Computed values

HfTiPt₉In (space group No. 139), under 4 GPa pressure
functional: LDA (VWN)
average DOS within approximately ±0.4 eV of the Fermi level: 0.407 states/eV per atom